bare Ru(0001), acetylacetone (enol) adsorbed, 1.01 nm² cell
functional: r²SCAN+rVV10
shortest distance from the molecule's C to the surface's Ru: 2.18 Å
shortest distance from the molecule's O to the surface's Ru: 2.11 Å
shortest distance from the molecule's H to the surface's Ru: 1.83 Å
elongation of the molecule's most stretched C-H bond on adsorption: 9 %
net Bader charge of the adsorbed molecule: -0.60 e